DFT results

Formula	Symmetry	System	Functional	V<sub>avg</sub> for 100% Li extraction from PBEsol+U+V [V]
FeLiSi<sub>2</sub>O<sub>6</sub> pyroxene	P2<sub>1</sub>/c	element: Li	PBEsol+U+V (each end's U and V by linear response)	5.32